Relaxed structures from a DFT study of interstitial B at the C core of the 90° Shockley partial in SiC (F-43m)

They can include metastable forms and reference structures, such as a clean host or a free molecule. Learned potentials proposed many of the starting structures, and made any amorphous part.

The defect in the dipole's cell (BC288Si288, charge +1), relaxed in r2SCAN:
577
Lattice="15.0888 -15.1411 0.0158 16.9147 15.1411 -0.0209 0 0 12.3218" pbc="T T T"
C 15.724 -12.927 0.015
Si 17.467 -12.281 0.016
C 12.057 -10.423 0.015
C 17.4 -10.396 0.011
Si 13.839 -9.782 0.014
C 8.443 -7.891 0.018
C 13.822 -7.886 0.01
Si 15.606 -7.255 0.009
Si 10.24 -7.25 0.007
C 15.637 -5.365 0.007
C 20.912 -5.387 0.004
Si 22.679 -4.792 0.015
Si 6.604 -4.704 0.013
Si 12.084 -4.721 0.005
Si 17.423 -4.734 0.004
C 22.699 -2.927 0.015
C 6.533 -2.808 0.01
C 12.181 -2.826 0.004
C 17.518 -2.846 0.001
Si 2.893 -2.2 0.013
Si 14.018 -2.201 0.005
C 2.649 -0.309 0.032
C 14.266 -0.315 0.006
Si 0.841 0.324 0.006
Si 6.057 0.369 0.027
C 27.275 2.142 0.011
C 16.261 2.212 -0.001
C 11.06 2.349 -0.005
Si 18.065 2.845 -0.006
Si 23.525 2.781 0.011
Si 29.054 2.821 0.003
Si 12.817 2.905 0
C 18.146 4.735 -0.001
C 23.539 4.694 0.005
C 12.862 4.768 0.002
Si 25.35 5.319 0.002
Si 14.627 5.382 0
Si 19.944 5.355 0
C 9.342 7.253 -0.006
C 14.638 7.257 0
C 19.966 7.253 0
Si 11.112 7.852 0.002
Si 16.404 7.89 -0.003
Si 21.756 7.883 0.003
C 11.098 9.706 0.011
C 16.373 9.776 -0.006
C 21.736 9.786 -0.003
Si 12.843 10.353 -0.01
Si 18.138 10.408 -0.007
C 18.051 12.298 -0.013
Si 24.446 -2.339 0.095
Si 10.912 0.508 0.128
C 24.632 -0.506 0.355
Si 8.797 0.516 1.186
C 20.037 -10.36 1.534
C 16.492 -7.883 1.549
C 21.781 -7.869 1.537
Si 23.55 -7.273 1.548
Si 18.261 -7.247 1.546
C 18.284 -5.367 1.546
C 7.551 -5.306 1.549
Si 9.365 -4.672 1.513
Si 14.764 -4.733 1.549
Si 20.056 -4.748 1.544
C 20.12 -2.867 1.543
C 14.862 -2.839 1.55
C 9.405 -2.737 1.457
Si 21.883 -2.259 1.547
Si 11.323 -2.16 1.53
Si 16.677 -2.206 1.541
C 21.976 -0.364 1.517
C 16.902 -0.319 1.528
Si 18.724 0.311 1.501
Si 30.236 0.31 1.528
C 3.271 2.232 1.539
C 13.634 2.223 1.54
C 18.942 2.198 1.528
C 8.446 2.325 1.473
Si 20.778 2.806 1.526
Si 4.988 2.914 1.52
Si 15.415 2.854 1.54
Si 10.198 2.957 1.529
C 26.243 4.645 1.542
C 15.489 4.739 1.54
C 20.839 4.709 1.537
C 10.218 4.803 1.538
Si 6.7 5.416 1.51
Si 11.989 5.389 1.541
Si 17.271 5.37 1.539
C 11.992 7.25 1.547
C 22.666 7.248 1.545
C 17.291 7.26 1.538
Si 13.754 7.875 1.54
Si 19.072 7.89 1.538
C 13.727 9.75 1.54
C 19.048 9.786 1.536
Si 15.477 10.396 1.535
Si 20.827 10.425 1.536
C 15.399 12.282 1.527
Si 17.138 12.929 1.527
C 16.942 14.821 1.524
C 13.072 -12.939 1.556
Si 14.83 -12.294 1.558
C 14.746 -10.406 1.554
Si 11.133 -9.815 1.556
Si 16.511 -9.768 1.551
C 11.128 -7.896 1.55
Si 12.928 -7.259 1.551
Si 7.544 -7.243 1.559
C 12.96 -5.356 1.55
C 23.551 -5.42 1.551
Si 25.319 -4.84 1.575
C 25.321 -3.004 1.599
C 3.838 -2.816 1.559
Si 27.066 -2.363 1.562
Si 5.619 -2.152 1.571
C 27.03 -0.478 1.555
C 5.351 -0.26 1.617
C 11.724 -0.298 1.589
Si 3.494 0.348 1.569
Si 13.479 0.335 1.557
C 24.326 2.129 1.585
Si 26.282 2.699 1.553
Si 22.649 5.325 1.555
B 25.553 -0.465 1.66
Si 23.667 0.313 1.654
C 9.083 -0.278 2.912
Si 8.593 -2.115 3.03
C 24.603 -0.491 3.017
Si 7.581 2.962 3.021
C 7.583 4.812 3.045
C 15.731 -12.925 3.099
Si 17.475 -12.279 3.098
C 12.063 -10.42 3.095
C 17.405 -10.396 3.091
Si 13.843 -9.78 3.093
Si 19.157 -9.748 3.084
C 8.441 -7.896 3.096
C 13.825 -7.887 3.09
C 19.14 -7.875 3.084
Si 15.607 -7.255 3.088
Si 20.904 -7.252 3.079
Si 10.234 -7.242 3.087
C 15.638 -5.366 3.087
C 20.916 -5.387 3.082
C 10.253 -5.31 3.075
Si 22.684 -4.793 3.085
Si 12.074 -4.711 3.089
Si 17.422 -4.735 3.086
Si 6.654 -4.65 3.095
C 22.711 -2.934 3.08
C 27.903 -2.923 3.117
C 12.151 -2.808 3.098
C 17.512 -2.848 3.085
C 6.652 -2.676 3.095
Si 24.451 -2.339 3.119
Si 2.885 -2.201 3.094
Si 14.006 -2.195 3.091
Si 19.299 -2.223 3.086
C 2.655 -0.308 3.095
C 14.264 -0.309 3.109
C 19.47 -0.334 3.079
C 29.469 -0.334 3.093
Si 0.855 0.324 3.087
Si 16.073 0.325 3.085
Si 21.262 0.296 3.072
Si 27.682 0.268 3.095
Si 10.856 0.355 3.097
C 27.288 2.15 3.079
C 11.009 2.242 3.062
C 16.268 2.212 3.077
C 21.636 2.167 3.097
C 5.83 2.354 3.072
Si 18.072 2.842 3.073
Si 23.52 2.753 3.149
Si 29.063 2.828 3.073
Si 12.784 2.862 3.076
C 12.843 4.74 3.08
C 18.151 4.735 3.076
C 23.54 4.676 3.115
Si 25.35 5.312 3.086
Si 9.345 5.415 3.072
Si 14.617 5.367 3.079
Si 19.95 5.357 3.078
C 14.632 7.246 3.08
C 9.343 7.267 3.077
C 19.976 7.263 3.077
Si 11.113 7.862 3.091
Si 16.4 7.883 3.079
Si 21.771 7.898 3.082
C 11.103 9.717 3.105
C 16.37 9.771 3.077
C 21.766 9.824 3.076
Si 12.853 10.35 3.095
Si 18.135 10.405 3.076
C 18.047 12.296 3.072
Si 14.526 12.913 3.08
Si 6.011 0.508 3.206
Si 8.119 0.521 4.269
C 13.067 -12.935 4.644
Si 14.829 -12.293 4.641
C 14.746 -10.405 4.635
C 20.037 -10.356 4.633
Si 11.152 -9.79 4.635
Si 16.511 -9.768 4.632
C 11.138 -7.881 4.627
C 16.492 -7.884 4.629
C 21.784 -7.865 4.62
Si 12.933 -7.253 4.629
Si 23.552 -7.261 4.63
Si 7.543 -7.246 4.636
Si 18.261 -7.249 4.625
C 12.963 -5.356 4.625
C 18.283 -5.372 4.625
C 23.551 -5.403 4.632
C 7.55 -5.311 4.634
Si 20.057 -4.758 4.624
Si 9.362 -4.675 4.627
Si 14.765 -4.733 4.626
C 20.123 -2.89 4.624
C 3.823 -2.833 4.629
C 14.863 -2.843 4.627
C 9.398 -2.74 4.625
Si 21.903 -2.302 4.626
Si 27.008 -2.268 4.635
Si 5.59 -2.155 4.632
Si 16.671 -2.206 4.624
C 21.922 -0.471 4.589
C 26.886 -0.38 4.598
C 16.883 -0.319 4.627
Si 13.421 0.343 4.647
Si 18.675 0.319 4.622
Si 30.253 0.314 4.634
C 3.267 2.233 4.628
C 13.623 2.223 4.62
C 18.924 2.206 4.62
C 8.438 2.327 4.556
Si 15.412 2.85 4.617
Si 20.753 2.826 4.626
Si 26.355 2.785 4.633
Si 4.986 2.919 4.626
Si 10.193 2.915 4.598
C 15.487 4.736 4.619
C 20.829 4.723 4.623
C 26.279 4.693 4.622
C 10.215 4.777 4.607
Si 22.642 5.33 4.639
Si 6.703 5.416 4.596
Si 11.984 5.381 4.621
Si 17.27 5.366 4.617
C 11.99 7.245 4.628
C 17.29 7.256 4.618
C 22.663 7.251 4.626
Si 13.755 7.867 4.625
Si 19.071 7.885 4.618
C 13.733 9.737 4.629
C 19.045 9.779 4.615
Si 15.48 10.393 4.622
Si 20.823 10.416 4.615
C 15.406 12.279 4.623
Si 17.144 12.929 4.619
C 16.964 14.824 4.621
Si 25.309 -4.795 4.655
C 25.292 -2.93 4.677
Si 11.285 -2.161 4.653
C 5.196 -0.285 4.684
C 11.558 -0.271 4.695
Si 25.091 0.225 4.721
Si 3.44 0.343 4.652
C 24.551 2.097 4.673
C 7.833 -0.286 5.981
Si 8.324 -2.149 6.103
Si 21.337 0.293 6.139
Si 27.612 0.268 6.133
C 21.647 2.169 6.15
C 5.879 2.261 6.15
Si 7.588 2.947 6.107
C 7.581 4.799 6.129
Si 9.346 5.401 6.145
C 15.729 -12.925 6.184
Si 17.471 -12.278 6.181
C 12.06 -10.416 6.177
C 17.404 -10.393 6.173
Si 13.841 -9.778 6.176
Si 19.153 -9.735 6.166
C 8.441 -7.895 6.177
C 13.823 -7.884 6.171
C 19.141 -7.864 6.165
Si 10.238 -7.251 6.167
Si 15.607 -7.254 6.169
Si 20.909 -7.245 6.162
C 15.636 -5.364 6.168
C 20.928 -5.374 6.165
C 10.267 -5.336 6.155
Si 22.702 -4.776 6.175
Si 6.604 -4.705 6.174
Si 12.082 -4.722 6.166
Si 17.422 -4.734 6.165
C 22.754 -2.896 6.177
C 27.869 -2.919 6.172
C 6.533 -2.808 6.171
C 12.178 -2.827 6.165
C 17.512 -2.846 6.164
Si 2.896 -2.2 6.181
Si 14.013 -2.202 6.167
Si 19.304 -2.219 6.159
C 2.659 -0.309 6.205
C 14.258 -0.316 6.169
C 19.504 -0.33 6.151
C 29.413 -0.338 6.166
Si 0.856 0.325 6.19
Si 16.055 0.325 6.161
Si 6.057 0.37 6.187
C 16.258 2.212 6.161
C 27.283 2.158 6.176
C 11.06 2.348 6.154
Si 23.532 2.719 6.19
Si 18.062 2.846 6.16
Si 29.059 2.831 6.167
Si 12.818 2.905 6.159
C 18.145 4.736 6.16
C 23.545 4.657 6.17
C 12.862 4.768 6.162
Si 25.348 5.313 6.162
Si 14.628 5.38 6.161
Si 19.942 5.357 6.163
C 9.342 7.255 6.15
C 14.639 7.255 6.164
C 19.965 7.254 6.161
Si 11.107 7.866 6.167
Si 16.405 7.887 6.16
Si 21.756 7.88 6.164
C 11.086 9.731 6.184
C 16.376 9.772 6.161
C 21.736 9.784 6.157
Si 12.84 10.357 6.162
Si 18.14 10.406 6.159
C 18.055 12.295 6.159
Si 14.497 12.908 6.159
Si 24.525 -2.319 6.284
Si 10.913 0.507 6.286
C 25.021 -0.51 6.655
Si 8.796 0.516 7.346
C 26.581 -0.494 7.481
C 9.404 -2.738 7.618
C 22.113 -0.378 7.647
C 8.446 2.324 7.633
C 13.068 -12.936 7.722
Si 14.827 -12.293 7.722
C 14.745 -10.405 7.715
C 20.036 -10.362 7.695
Si 11.131 -9.811 7.717
Si 16.51 -9.768 7.712
C 11.128 -7.893 7.711
C 16.492 -7.883 7.709
C 21.778 -7.876 7.698
Si 12.927 -7.259 7.712
Si 23.548 -7.285 7.705
Si 7.544 -7.244 7.719
Si 18.261 -7.247 7.706
C 12.959 -5.356 7.711
C 18.286 -5.367 7.704
C 23.543 -5.441 7.71
C 7.551 -5.307 7.71
Si 9.364 -4.673 7.674
Si 14.762 -4.733 7.709
Si 20.061 -4.749 7.704
C 20.132 -2.867 7.697
C 3.842 -2.817 7.722
C 14.858 -2.839 7.712
Si 21.906 -2.267 7.701
Si 26.964 -2.325 7.705
Si 5.621 -2.153 7.733
Si 11.32 -2.161 7.691
Si 16.67 -2.205 7.705
C 16.877 -0.317 7.704
Si 3.5 0.348 7.735
Si 13.474 0.335 7.72
Si 18.685 0.319 7.693
Si 30.206 0.312 7.702
C 3.274 2.231 7.703
C 13.632 2.222 7.701
C 18.931 2.206 7.698
Si 26.27 2.716 7.709
Si 20.771 2.819 7.701
Si 4.989 2.913 7.681
Si 15.412 2.854 7.702
Si 10.198 2.956 7.689
C 15.489 4.738 7.701
C 20.834 4.717 7.703
C 26.243 4.657 7.7
C 10.218 4.802 7.697
Si 22.651 5.315 7.714
Si 6.699 5.411 7.671
Si 11.988 5.39 7.7
Si 17.27 5.371 7.7
C 22.667 7.243 7.703
C 11.989 7.252 7.706
C 17.292 7.259 7.7
Si 13.752 7.876 7.704
Si 19.073 7.89 7.7
C 13.722 9.751 7.706
C 19.05 9.785 7.699
Si 15.474 10.394 7.7
Si 20.829 10.425 7.697
C 15.39 12.279 7.697
Si 17.129 12.928 7.695
C 16.924 14.821 7.698
Si 25.293 -4.833 7.764
C 25.262 -2.995 7.834
C 5.357 -0.261 7.779
C 11.718 -0.299 7.75
C 24.374 2.095 7.78
Si 23.89 0.225 7.939
C 9.081 -0.278 9.075
Si 19.152 -9.755 9.245
C 19.132 -7.885 9.245
Si 15.605 -7.257 9.249
Si 20.894 -7.269 9.24
Si 10.234 -7.241 9.248
C 15.638 -5.367 9.247
C 20.898 -5.413 9.243
C 10.253 -5.31 9.236
Si 22.665 -4.843 9.242
Si 17.423 -4.735 9.244
C 22.664 -3.02 9.232
C 17.516 -2.847 9.241
Si 19.305 -2.221 9.236
Si 8.593 -2.116 9.192
C 19.51 -0.332 9.224
C 29.296 -0.338 9.191
Si 0.85 0.325 9.244
Si 21.315 0.268 9.182
Si 27.406 0.26 9.151
C 11.008 2.243 9.224
C 16.262 2.214 9.242
C 27.248 2.156 9.228
C 5.831 2.351 9.233
Si 18.065 2.849 9.238
Si 29.04 2.814 9.229
Si 12.783 2.862 9.237
Si 7.582 2.959 9.182
C 12.843 4.739 9.239
C 18.149 4.74 9.239
C 7.582 4.807 9.206
Si 25.35 5.316 9.245
Si 9.344 5.41 9.233
Si 14.616 5.367 9.24
Si 19.948 5.363 9.241
C 14.632 7.246 9.241
C 9.339 7.259 9.238
C 19.976 7.266 9.239
Si 16.4 7.883 9.24
Si 21.772 7.899 9.24
C 16.371 9.769 9.237
C 21.768 9.824 9.236
Si 12.831 10.364 9.247
Si 18.135 10.404 9.236
C 18.047 12.293 9.231
Si 14.474 12.916 9.223
C 15.73 -12.926 9.26
Si 17.474 -12.281 9.259
C 12.053 -10.427 9.254
C 17.401 -10.4 9.252
Si 13.836 -9.785 9.253
C 8.441 -7.893 9.258
C 13.822 -7.89 9.25
Si 6.656 -4.651 9.256
Si 12.074 -4.71 9.251
C 27.849 -2.895 9.26
C 12.149 -2.808 9.259
C 6.654 -2.677 9.256
Si 2.885 -2.202 9.254
Si 14.004 -2.195 9.254
C 2.653 -0.308 9.256
C 14.255 -0.309 9.275
Si 16.06 0.328 9.254
Si 10.854 0.356 9.26
C 21.64 2.158 9.251
Si 23.524 2.749 9.314
C 23.541 4.675 9.274
Si 11.11 7.854 9.252
C 11.093 9.705 9.271
Si 24.348 -2.344 9.376
Si 6.013 0.507 9.367
C 23.841 -0.51 9.777
Si 8.121 0.521 10.435
C 22.284 -0.508 10.551
C 26.735 -0.378 10.749
Si 30.184 0.309 10.741
C 8.438 2.326 10.719
C 13.051 -12.94 10.791
Si 14.818 -12.299 10.796
C 14.739 -10.41 10.795
C 20.034 -10.361 10.794
Si 11.15 -9.79 10.795
Si 16.506 -9.772 10.792
C 11.139 -7.88 10.788
C 16.487 -7.887 10.79
C 21.778 -7.875 10.781
Si 12.933 -7.254 10.789
Si 18.256 -7.253 10.785
Si 23.547 -7.276 10.794
Si 7.543 -7.243 10.798
C 12.965 -5.355 10.786
C 18.279 -5.375 10.785
C 23.539 -5.424 10.798
C 7.551 -5.309 10.796
Si 20.052 -4.765 10.781
Si 25.298 -4.821 10.821
Si 9.362 -4.674 10.788
Si 14.767 -4.733 10.787
C 20.117 -2.891 10.776
C 3.824 -2.833 10.788
C 14.867 -2.842 10.786
C 9.398 -2.74 10.787
Si 21.891 -2.333 10.755
Si 26.953 -2.267 10.792
Si 5.591 -2.156 10.792
Si 11.284 -2.161 10.815
Si 16.677 -2.205 10.782
C 5.198 -0.286 10.844
C 16.897 -0.318 10.781
Si 3.44 0.342 10.809
Si 13.417 0.344 10.812
Si 18.698 0.318 10.76
C 3.266 2.231 10.787
C 13.622 2.224 10.783
C 18.926 2.208 10.776
Si 20.755 2.823 10.771
Si 26.338 2.793 10.796
Si 4.985 2.916 10.787
Si 10.193 2.914 10.761
Si 15.41 2.852 10.78
C 15.486 4.737 10.781
C 20.83 4.723 10.781
C 26.28 4.7 10.784
C 10.215 4.776 10.769
Si 22.64 5.343 10.792
Si 6.7 5.409 10.757
Si 11.985 5.376 10.781
Si 17.269 5.368 10.78
C 11.992 7.236 10.785
C 17.29 7.257 10.78
C 22.662 7.258 10.784
Si 13.752 7.87 10.78
Si 19.071 7.886 10.78
C 13.728 9.744 10.777
C 19.046 9.78 10.775
Si 15.475 10.396 10.773
Si 20.823 10.416 10.775
C 15.392 12.285 10.761
Si 17.131 12.93 10.765
C 16.922 14.823 10.751
C 25.263 -2.966 10.858
C 11.555 -0.271 10.858
C 24.548 2.142 10.861
Si 24.938 0.248 11.027
C 7.831 -0.287 12.144
Si 21.436 0.265 12.19
Si 19.15 -9.739 12.326
C 19.135 -7.87 12.326
Si 20.901 -7.252 12.322
C 10.268 -5.335 12.316
C 27.878 -2.915 12.31
Si 19.312 -2.222 12.309
Si 8.324 -2.149 12.265
C 19.574 -0.338 12.254
C 29.417 -0.337 12.294
Si 16.066 0.325 12.315
Si 27.615 0.253 12.278
C 21.666 2.161 12.284
C 5.879 2.26 12.311
Si 7.588 2.946 12.27
C 7.581 4.798 12.292
Si 9.345 5.399 12.309
Si 14.505 12.912 12.3
